First-principles data

Y3Ag2Hg3 in P-62m / LDA / calculated density: 10.08 g cm⁻³ / electronic density of states at the Fermi level N(E_F): 0.86 per eV per atom
Na3SCl in R3c / r²SCAN+rVV10 / calculated density: 1.80 g cm⁻³ / ΔE vs. competing phases: 92 meV per atom / cohesive energy: 3.09 eV atom⁻¹